Calculated properties

We ran rev-vdW-DF2 on solid C15H30N3S6Sb (SMILES CCN(CC)C(=S)[S][Sb]([S]C(=S)N(CC)CC)[S]C(=S)N(CC)CC) (molecular crystal, P21/c, Z = 4 (primitive cell), ordered model of the disordered structure) (remark: this method missed its lab check on differences between like compounds) and found that its ZPE(gas) − ZPE(crystal) is -2.4 kJ/mol.

When the sublimation 1/2 Ga2(tBu)4(CH5N2)2(s) → GaC9H23N2(g) (CH5N2 has SMILES C[N-]N) (molecular crystal, space group P21/c, 2 formula units per primitive cell, hypothetical packing copied from the Al analogue, an ordered model of a disordered crystal) is calculated with rev-vdW-DF2 (remark: this method missed its lab check on differences between like compounds), the ZPE(gas) − ZPE(crystal) is -4.4 kJ/mol.

We ran rev-vdW-DF2 on the sublimation Bi2(Et)4(s) → Bi2(Et)4(g) (molecular crystal, space group P21/c, Z = 2 in the primitive cell) (remark: this method missed its lab check on differences between like compounds) and found that its ZPE(gas) − ZPE(crystal) is -2.9 kJ/mol.

We ran rev-vdW-DF2 on the sublimation 1/3 Sn3(Me)6S3(s) → SnC2H6S(g) (molecular solid, SG P43212, 4 f.u./primitive cell) (remark: this method missed its lab check on differences between like compounds) and found that its ZPE(gas) − ZPE(crystal) is -5.6 kJ/mol.

We ran rev-vdW-DF2 on solid Ti(C4H10Se)2Cl4 (C4H10Se has SMILES CC[Se]CC) (molecular crystal, space group P21/c, 4 formula units per primitive cell) (remark: this method missed its lab check on differences between like compounds) and found that its ZPE(gas) − ZPE(crystal) is -1.3 kJ/mol.

When solid Os(C10H22N2)O2 (C10H22N2 has SMILES CC(C)(C)[N-]CC[N-]C(C)(C)C) (molecular crystal, space group Pbcn, 4 formula units per primitive cell) is calculated with rev-vdW-DF2 (remark: this method missed its lab check on differences between like compounds), the ZPE(gas) − ZPE(crystal) is -2.7 kJ/mol.